Simulation summary

| formula | symmetry | method | remark | mixing energy relative to LaPtGe$_{2}$ and LaPtSi$_{2}$ in the Cmcm structure [meV atom⁻¹] |
|---|---|---|---|---|
| La$_{2}$Pt$_{2}$SiGe$_{3}$ | Amm2, orthorhombic | rev-vdW-DF2 | doubtful: it includes the strain energy of another functional's geometry | 24.32 |